Calculated properties

The band of the Si-O stretch of OH bonded to Si (mixed with the motion of the slab's own bonds; 4 modes per cell) at the reacting site after the step O-H* + SiMe3Cl → O-SiMe2Cl* + CH4 on α-cristobalite SiO2(101) surface with 4.9 single silanol groups per nm² (1.6 nm² cell) was studied in PBEsol (remark: not checked against measurements; the product may have lower forms; rough, from few k-points), where its integrated IR absorption intensity per cell, summed over both in-plane polarisations equals 210 km/mol.